DFT results

compound; case; functional; remark; calculated zone-centre energy gap of the cell prior to the molecule's arrival [eV]; calculated zone-center band gap of the supercell with the intact molecule next to the reaction site [eV]; calculated transition-state band gap at Γ [eV]; calculated Γ-point band gap of the product supercell [eV]
As2Se3 (amorphous); reaction Se-Se + HF → Se-F + H-Se of one molecule with one Se-Se bond, at one 2.37 Å bond picked as typical, with the attacked Se bonded to 1 Se and 1 As, and the leaving Se to 1 Se and 1 As at an angle of 90° to the bond; PBE0-D3(BJ) on r2SCAN+rVV10 geometries; a learned potential made the glass; 2.58; 2.49; 2.45; 2.55